Within r2SCAN+rVV10, a Cl atom (in Cl3Si; bonded to Si; one of 3 alike) of reacted SiCl4 (split into Cl3Si (on O) and Cl (on Hf)) on amorphous HfO2 with 6.7 F per nm² (coverage 0.84 per nm²) (remark: one small patch, and a learned potential made the glass; the surface is metastable, as it has a lower form; other products may be lower) is found to have a bond length Cl-Si of 2.03 Å and a height above the adsorbate-free surface's top heavy atom of 0.0 Å. A Cl atom (bonded to Si of the surface) of reacted SiH2Cl2 (split into ClH2Si (on Si) and Cl (on Si)) on clean Si(111)-(2×2) adatom–rest-atom surface (surface coverage 0.65 nm⁻²) was studied in r2SCAN+rVV10 (remark: the real surface's full reconstruction is left out; other products may be lower), where its bond length Cl-Si (to the surface) equals 2.07 Å and its height above the adsorbate-free surface's top heavy atom equals 2.3 Å.